r²SCAN+rVV10 predicts that MgCp2 adsorbed on Si0.5Ge0.5(100)-(2×1), with one Cl on each dimer atom (coverage 0.82 per nm², reacted: MgC10H10Cl (with Cl from the surface, on Cl and Si), 3 Mg-C and 1 C-H bonds opened and 1 C-H bond formed) (remark: not checked against measurements; one random arrangement of the alloy; other products may be lower) has an adsorption energy with surface reaction, referenced to the gas-phase molecule (exothermic negative) of -0.60 eV. r²SCAN+rVV10 gives ZnMe2 adsorbed on Si(100)-(2×1), with one Cl on each dimer atom (coverage 0.85 per nm², reacted: split into ZnCH3Cl (with Cl from the surface, unbound) and CH3 (on Si), 1 Zn-C bond opened) (remark: not checked against measurements; other products may be lower) an adsorption energy with surface reaction, referenced to the gas-phase molecule (exothermic negative) of -1.16 eV. rev-vdW-DF2 gives SiMe3F adsorbed on bare Mo(110) (coverage 0.89 per nm², reacted: split into SiC2H6F (on Mo) and CH3 (on Mo), 1 Si-C bond opened) (remark: the same calculation in r2SCAN+rVV10 missed its lab check; other products may be lower) an adsorption energy with surface reaction, referenced to the gas-phase molecule (exothermic negative) of -1.17 eV. ωB97M-V//r²SCAN+rVV10 gives AlMe2Cl adsorbed on bare anatase TiO2(001) (coverage 0.78 per nm², reacted: split into AlCH3Cl (on O and Ti) and CH3 (on Ti), 1 Al-C bond opened) (remark: not checked against measurements; the real surface's reconstruction is left out; counts from the monomer, though the vapour can be largely dimers; other products may be lower) an adsorption energy with surface reaction, referenced to the gas-phase molecule (exothermic negative) of -4.12 eV. r²SCAN+rVV10 gives Pt(MeCp)Me3 adsorbed on bare Ru(0001) (coverage 0.99 per nm², reacted: split into PtC2H6 (on Ru), C6H7 (on Ru) and CH3 (on Ru), 6 Pt-C bonds opened) (remark: this method missed its lab check; other products may be lower) an adsorption energy with surface reaction, referenced to the gas-phase molecule (exothermic negative) of -5.11 eV. r²SCAN+rVV10 predicts that WCl5 adsorbed on dried amorphous SiO2, with strained, exposed Si and 1.4 free OH per nm² (coverage 0.69 per nm², reacted: its W on 1 O, 1 of its Cl on 1 Si, inserted into a surface bond, and in the surface 1 Si-O bond opened) (remark: this method missed its lab check; one small patch, and a learned potential made the glass; the surface is metastable, as it has a lower form; other products may be lower) has an adsorption energy with surface reaction, referenced to the gas-phase molecule (exothermic negative) of -2.11 eV. ωB97M-V//r²SCAN+rVV10 predicts that SiH2Cl2 on GaN(0001) terminated by a 3:1 mix of OH and H2O on the top Ga atoms (coverage 0.95 per nm², reacted: split into SiOH3Cl (with OH from the surface, unbound) and Cl (on Ga), 1 Si-Cl bond opened) (remark: not checked against measurements; the slab has an unscreened polarization field; the surface is metastable, as it has a lower form; other products may be lower) has an adsorption energy with surface reaction, referenced to the gas-phase molecule (exothermic negative) of -1.18 eV. RPBE-D3//r²SCAN+rVV10 predicts that SiMe3(NHSiMe3) adsorbed on bare monoclinic WO3(001) (coverage 0.92 per nm², reacted: split into Si2C5H16N (on O) and CH3O (with O from the surface, unbound), 1 Si-C bond opened) (remark: not checked against measurements; electrons probably enter the slab's conduction band, so it's sensitive to the cell and method; other products may be lower) has an adsorption energy with surface reaction, referenced to the gas-phase molecule (exothermic negative) of -1.19 eV. rev-vdW-DF2 predicts that WCl5 on unpassivated RuAl(110) (coverage 1.00 per nm², reacted: split into WCl3 (on Al and Ru) and 2 × Cl (on Al and Ru), 2 W-Cl bonds opened) (remark: the same calculation in r2SCAN+rVV10 missed its lab check; other products may be lower) has an adsorption energy with surface reaction, referenced to the gas-phase molecule (exothermic negative) of -4.86 eV. rev-vdW-DF2 gives trimethylindium on a clean iridium (111) surface (coverage 0.98 per nm², reacted: split into InCH3 (on Ir) and 2 × CH3 (on Ir), 2 In-C bonds opened) (remark: the same calculation in r2SCAN+rVV10 missed its lab check) an adsorption energy with surface reaction, referenced to the gas-phase molecule (exothermic negative) of -3.37 eV. RPBE-D3//r²SCAN+rVV10 gives Hf(NEtMe)4 adsorbed on hydroxylated monoclinic ZrO2(-111), with 4.5 bridging OH per nm² (coverage 0.75 per nm², reacted: HfC12H33N4 (with H from the surface, on O and Zr)) (remark: not checked against measurements; other products may be lower) an adsorption energy with surface reaction, referenced to the gas-phase molecule (exothermic negative) of -2.26 eV. r²SCAN+rVV10 gives XeF2 adsorbed on hydroxylated monoclinic HfO2(-111), with 2.3 terminal OH and 2.3 bridging OH per nm² (coverage 0.76 per nm², reacted: split into Xe (on Hf) and 2 × F (on Hf), 2 Xe-F bonds opened) (remark: not checked against measurements; other products may be lower) an adsorption energy with surface reaction, referenced to the gas-phase molecule (exothermic negative) of -3.61 eV.